DFT results

tetragonal AgGeZr [P4/nmm]
functional: MACE-MPA-0 (machine-learned potential)
shear modulus (VRH average): 57.02 GPa
E_Hill: 148.1 GPa
elastic constant C11: 185.6 GPa
elastic constant C12: 106.8 GPa
elastic constant C13: 81.96 GPa
elastic constant C33: 191.7 GPa

C15 Co2Ta [Fd-3m]
functional: MACE-MPA-0 (machine-learned potential)
shear modulus (VRH average): 78.39 GPa
E_Hill: 212.2 GPa
elastic constant C11: 333.5 GPa
elastic constant C12: 195.1 GPa
elastic constant C44: 85.19 GPa
ν_VRH: 0.353

tetragonal CaN2Zr [I-42d]
functional: PET-MAD-S 1.6 (machine-learned potential)
remark: doubtful: the cell is unstable against strain in DFT
shear modulus (VRH average): 23.61 GPa
E_Hill: 63.73 GPa
elastic constant C11: 194.6 GPa
elastic constant C12: 73.20 GPa
elastic constant C13: 96.76 GPa
elastic constant C33: 72.97 GPa

tetragonal S2Ti [P42/nmc]
functional: MACE-MPA-0+D3(BJ) (machine-learned potential)
shear modulus (VRH average): 13.07 GPa
E_Hill: 34.77 GPa
elastic constant C11: 86.23 GPa
elastic constant C12: 18.98 GPa
elastic constant C13: 17.34 GPa
elastic constant C33: 42.85 GPa